Calculated properties

According to DD-PBE0 on HSE06 geometries, a Ca–H defect pair (Ca$_{\mathrm{Zr}}$–H$_{\mathrm{i}}$) in monoclinic zirconium dioxide (charge 0, spin 1/2, about C1 symmetry, nucleus: Zr with 7 O at 2.09 to 2.17 Å, 2.09 Å from the atom with the most spin) (remark: this charge is never the stable one) has a quadrupole coupling eQVzz/h of ⁹¹Zr of -37.2 MHz and a net spin on the atom (in its Voronoi cell) of -0.020 electrons.